With revTPSS, we obtain for Br2 Cl2 Ge1 Na2 in Cmmm (remark: doubtful: the cell and its end members may not have kept one structure) an energy of mixing from Na2GeBr4 and Na2GeCl4 in the Cmmm structure of -6.938 meV/atom.